Simulation summary

formula; symmetry; case; method; remark; ω_max(Γ) [cm-1]; measured
Mn3FeNi2; P4/mmm; -3% biaxial strain in the (110) plane; DFT (PBEsol); without LO-TO splitting; 310; -
Ta3NbV2N6; P-6, No. 174; -; DFT (PBEsol); without LO-TO splitting; 696; -
AgZnInSe3; Cm, No. 8; -; PET-OMat-S (machine-learned potential); without LO-TO splitting; 214; -
SnBiO2I; I4mm, No. 107; -; rev-vdW-DF2; without LO-TO splitting; 394; -
C11b Cr2Al; I4/mmm; -; BEEF-vdW; without LO-TO splitting; 382; -
Rb2CN2; C2/m, No. 12; -; r2SCAN meta-GGA; without LO-TO splitting; 2000; -
BeO; I4/m, No. 87; (001)-plane biaxial strain: +3%; DFT (PBEsol); without LO-TO splitting; 978; unstrained BeO (bromellite, P63mc): highest zone-centre phonon 1097 cm⁻¹ (Raman)
Sr3Zn2P4; C2/m, No. 12; -; PET-MAD-S 1.6 (machine-learned potential); without LO-TO splitting; 405; -
Y2O2BrI; P4mm, No. 99; shear strain of +6.75% between the [110] and [001] directions; r2SCAN+D3(BJ); without LO-TO splitting; 532; -
CoBiS4; C2/m, No. 12; -; r2SCAN+rVV10; without LO-TO splitting; 340; -
AgHg2InSe4; I-42m, No. 121; (001)-plane biaxial strain: -3%; DFT (PBEsol); without LO-TO splitting; 205; -
Hg3SSe2; P3m1, No. 156; at 4 GPa; Stillinger-Weber (force field); without LO-TO splitting; 359; -
GaAl2P3; Immm, No. 71; -; PET-OMAD-S (machine-learned potential); without LO-TO splitting; 311; -
BeCN2; I-4m2, No. 119; +2% strain along [001], no Poisson relaxation; DFT (PBEsol); without LO-TO splitting; 2122; -
Lu3CuO6; P-1, No. 2; +3% uniaxial deformation along [100]; r2SCAN meta-GGA; without LO-TO splitting; 644; -
SnCl3; C2/m; at 8 GPa; rVV10; "doubtful: the cells may differ in a second way, such as a distortion that only some of them made, so their differences needn't come from the stated change; without LO-TO splitting"; 357; -